Task: estimate the r2SCAN result for a Zn atom (with a share of the trapped electrons; neighbours O at 1.99, 2.00 and 2.44 Å; nearest metal Zn at 2.41 Å; 1.46 Å from the defect) at an O vacancy with one H 2.9 Å away (charge -1; as H on metal; the missing O was bonded to 1 In and 3 Zn; the metals nearest to the vacant site are Zn at 1.5 Å, Zn at 1.6 Å, Zn at 1.9 Å, In at 2.7 Å and In at 2.9 Å) in a-In-Zn-O (cation ratio In:Zn = 1:2) (remark: a learned potential made the glass; metals trap two of the electrons, and in HSE06 such forms are almost never as stable as charge +1).
Answer: number of s electrons gained within the atom's sphere on introducing the defect 0.11

Task: estimate the r2SCAN result for a Ga atom (with a share of the trapped electrons; neighbours O at 1.91 and 1.93 Å; nearest metal Zn at 2.57 Å; 2.3 Å from the defect) at an O vacancy holding one H (charge -1; as H on metal; the missing O was bonded to 1 Ga and 3 Zn; nearest metals Zn at 1.8 Å, Zn at 1.9 Å, Ga at 2.3 Å, Zn at 2.4 Å and Zn at 3.3 Å) in a-Ga-Zn-O (cation ratio Ga:Zn = 1:2) (remark: a learned potential made the glass; metals trap two of the electrons, and in HSE06 such forms are almost never as stable as charge +1; includes a lasting rearrangement of the glass).
Answer: number of s electrons gained within the atom's sphere on introducing the defect 0.21

Q: What does r2SCAN give for an In atom (with a share of the trapped electrons; neighbours O at 2.13, 2.19, 2.30, 2.35 and 2.58 Å; nearest metal In at 3.20 Å; 2.01 Å from the defect) at an O vacancy (charge 0; the missing O was bonded to 4 In; nearest metals In at 1.8 Å, In at 2.0 Å, In at 2.4 Å, In at 2.7 Å and In at 3.9 Å) in non-crystalline In–Ga–Zn oxide with [In]:[Ga]:[Zn] = 10:1:1 (remark: a learned potential made the glass)?
A: The number of s electrons gained within the atom's sphere on introducing the defect is 0.05.

Task: estimate the r2SCAN result for an In atom (with a share of the trapped electrons; neighbours O at 2.10, 2.15, 2.18 and 2.58 Å; nearest metal Zn at 2.65 Å; 4.13 Å from the defect) at interstitial H (charge -1; as a hydroxyl; nearest metals Zn at 2.5 Å, Zn at 2.6 Å, Ga at 2.6 Å, Zn at 2.7 Å and Zn at 3.0 Å) in non-crystalline In–Ga–Zn oxide with [In]:[Ga]:[Zn] = 5:1:6 (remark: a learned potential made the glass; it may ionize in a larger cell; metals trap two of the electrons, and in HSE06 such forms are almost never as stable as charge +1; includes a lasting rearrangement of the glass).
Answer: number of s electrons gained within the atom's sphere on introducing the defect 0.16

Task: estimate the r2SCAN result for a Ga atom (with a share of the trapped electrons; neighbours O at 1.91, 1.93 and 2.00 Å; nearest metal Zn at 2.60 Å; 1.48 Å from the defect) at an O vacancy (charge 0; the missing O was bonded to 1 Ga and 2 Zn; nearest metals Ga at 1.5 Å, Zn at 1.5 Å, Zn at 2.2 Å, Zn at 3.2 Å and Zn at 3.6 Å) in a-Ga-Zn-O (cation ratio Ga:Zn = 1:5) (remark: a learned potential made the glass).
Answer: number of s electrons gained within the atom's sphere on introducing the defect 0.11

Q: What does r2SCAN give for a Ga atom (with a share of the trapped electrons; neighbours O at 1.89 and 2.03 Å; H at 1.70 Å; nearest metal In at 2.64 Å; 1.53 Å from the defect) at an O vacancy holding one H (charge -1; as H on metal; the missing O was bonded to 3 In and 1 Ga; nearest metals Ga at 1.5 Å, In at 2.4 Å, In at 2.4 Å, In at 2.5 Å and Ga at 3.6 Å) in a-In-Ga-O (cation ratio In:Ga = 1:1) (remark: a learned potential made the glass; it may ionize in a larger cell; metals trap two of the electrons, and in HSE06 such forms are almost never as stable as charge +1)?
A: The number of s electrons gained within the atom's sphere on introducing the defect is 0.15.

Task: estimate the r2SCAN result for a Ga atom (with a share of the trapped electrons; neighbours O at 1.84, 1.96 and 2.15 Å; nearest metal In at 2.84 Å; 1.49 Å from the defect) at an O vacancy (charge 0; the missing O was bonded to 1 In and 2 Ga; nearest metals Ga at 1.5 Å, In at 1.9 Å, Ga at 2.4 Å, Ga at 3.3 Å and Ga at 3.7 Å) in non-crystalline In–Ga–Zn oxide with [In]:[Ga]:[Zn] = 2:3:1 (remark: a learned potential made the glass).
Answer: number of s electrons gained within the atom's sphere on introducing the defect 0.14

Task: estimate the r2SCAN result for an In atom (with a share of the trapped electrons; neighbours O at 2.12, 2.15, 2.17 and 2.21 Å; nearest metal In at 2.91 Å; 3.73 Å from the defect) at an O vacancy holding one H (charge -1; as H on metal; the missing O was bonded to 2 In and 2 Zn; nearest metals Zn at 1.7 Å, Zn at 2.0 Å, In at 2.3 Å, In at 2.4 Å and Ga at 3.5 Å) in non-crystalline In–Ga–Zn oxide with [In]:[Ga]:[Zn] = 5:1:3 (remark: a learned potential made the glass; it may ionize in a larger cell; metals trap two of the electrons, and in HSE06 such forms are almost never as stable as charge +1).
Answer: number of s electrons gained within the atom's sphere on introducing the defect 0.08

Task: estimate the r2SCAN result for an In atom (with a share of the trapped electrons; neighbours O at 2.13, 2.16 and 2.22 Å; nearest metal In at 3.09 Å; 1.66 Å from the defect) at an O vacancy (charge 0; the missing O was bonded to 2 In and 2 Zn; nearest metals In at 1.7 Å, In at 2.0 Å, Zn at 2.1 Å, Zn at 2.5 Å and In at 3.6 Å) in amorphous In-Zn oxide (In:Zn = 1:1) (remark: a learned potential made the glass).
Answer: number of s electrons gained within the atom's sphere on introducing the defect 0.15